Q: What does harmonic transition-state theory on RPBE//rev-vdW-DF2 give for the reaction Mo(CH2CHCH2)Cp(CO)2* + O* → MoCp(CO)2* + CH2CH(CH2)O* on Mo(110) precovered with 4.6 O per nm² (1.75 nm² cell) (remark: only an estimate, as no saddle converged; may be too fast, as any rise to the separated fragments isn't counted)?
A: The log10 of the forward rate constant in s⁻¹ (200 °C, per site at unit coverages) is -5.4, the log10 of the forward rate constant in s⁻¹ (300 °C, per site at unit coverages) is -2.0 and the log10 of the forward rate constant in s⁻¹ (400 °C, per site at unit coverages) is 0.3.